Simulation summary

Q: What does RPBE//r2SCAN+rVV10 give for the etch step (*N)2(*NH)Si(NH2) + HF(g) + HF(g) → (*N)2SiF(NH2)···*NH2 + HF(g) (HF adding across the Si-N back bond (to *NH), with a second HF as the proton's relay) on Si<sub>3</sub>N<sub>4</sub> (amorphous, surface NH<sub>2</sub>: 4.3 nm⁻², surface NH: 4.3 nm⁻²) (reacting Si with initial Si–N 1.71, 1.71, 1.81, 1.85 Å, 1.16 nm² supercell) (remark: r2SCAN+rVV10 missed its lab check on barriers; a higher saddle may lie on the way; its edge-sharing tetrahedra may be unusually reactive; one patch of a glass that a learned potential made; one site of one small amorphous model; other bonds change too; the saddle covers only a later part of the step; the saddle covers only part of the step; the surface is metastable, as it has a lower form)?
A: The reverse barrier (from the adsorbed products) is 2.72 eV.